First-principles data

* tetragonal Ag$_4$AuO$_4$ (I4/m, No. 87): DFT-r2SCAN plasma frequency 2.42 eV, rms Fermi velocity 2.60 ×10⁵ m/s, resistivity times mean free path 23.2 ×10⁻¹⁶ Ω m², lowest plasma frequency 1.42 eV, highest plasma frequency 3.67 eV, resistivity times mean free path along best axis 10.6 ×10⁻¹⁶ Ω m²
* monoclinic Ag$_3$Mn$_2$Br$_8$ (C2/m, No. 12): r2SCAN+U+rVV10 states at the Fermi level per eV per atom of its element (Ag 4d) 0.66, states at the Fermi level per eV per atom of its element (Mn 3d) 0.077, states at the Fermi level per eV per atom of its element (Br 4p) 0.51